DFT results

Q: What does r2SCAN+rVV10 give for Cs2OsO2Cl4 (I4/mmm)?
A: The Vzz(Os) is -65.0 ×10²¹ V/m² and the EFG asymmetry parameter η at the Os site is 0.00.

Q: What does r²SCAN give for Pd8Pt2Te (C2/m, #12)?
A: The Vzz(Pt) is -6.33 ×10²¹ V/m² and the EFG asymmetry parameter η at the Pt site is 0.10.

Task: estimate the r²SCAN result for Al6AuCa (P4/mmm, #123).
Answer: Vzz(Au) -0.26 ×10²¹ V/m² and EFG asymmetry parameter η at the Au site 0.00

Q: What does r²SCAN give for BaCa3Rh (P6_3/mmc, #194)?
A: The Vzz(Ba) is -0.15 ×10²¹ V/m², the EFG asymmetry parameter η at the Ba site is 0.00, the magnitude of the Ba quadrupole coupling constant is 0.873 MHz, the highest ν_NQR(Ba) is 0.437 MHz, the Vzz(Ca) is -2.06 ×10²¹ V/m² and the EFG asymmetry parameter η at the Ca site is 0.68.

Q: What does r²SCAN give for BLa2MnPt6 (R-3m, #166)?
A: The Vzz(Pt) is -23.6 ×10²¹ V/m² and the EFG asymmetry parameter η at the Pt site is 0.27.

Q: What does r²SCAN give for AuHf10Sn7 (P-31m, #162)?
A: The Vzz(Au) is -6.35 ×10²¹ V/m², the EFG asymmetry parameter η at the Au site is 0.00, the magnitude of the Au quadrupole coupling constant is 83.9 MHz and the highest ν_NQR(Au) is 42.0 MHz.

Task: estimate the r2SCAN+rVV10 result for Ca4HgCl8 (C2/m).
Answer: Vzz(Hg) 1.09 ×10²¹ V/m², EFG asymmetry parameter η at the Hg site 0.94, magnitude of the Hg quadrupole coupling constant 10.2 MHz and highest ν_NQR(Hg) 5.78 MHz

Q: What does r²SCAN give for ZrNiRhAu (Pmmm)?
A: The Vzz(Au) is 9.93 ×10²¹ V/m² and the EFG asymmetry parameter η at the Au site is 0.30.

Task: estimate the r2SCAN+rVV10 result for ordered Cs0.5Rb0.5Au2P (I-4m2, #119).
Answer: Vzz(Au) -59.3 ×10²¹ V/m², EFG asymmetry parameter η at the Au site 0.48, magnitude of the Au quadrupole coupling constant 785 MHz and highest ν_NQR(Au) 407 MHz

Q: What does r²SCAN give for Co5Pt4 (I4/mmm, #139)?
A: The Vzz(Pt) is -4.04 ×10²¹ V/m² and the EFG asymmetry parameter η at the Pt site is 0.93.

Q: What does r²SCAN give for IrZr4 (I4/m, #87)?
A: The Vzz(Ir) is 9.89 ×10²¹ V/m² and the EFG asymmetry parameter η at the Ir site is 0.00.

Q: What does r²SCAN give for AuCuZn3 (Cmcm, #63)?
A: The Vzz(Au) is 3.50 ×10²¹ V/m² and the EFG asymmetry parameter η at the Au site is 0.05.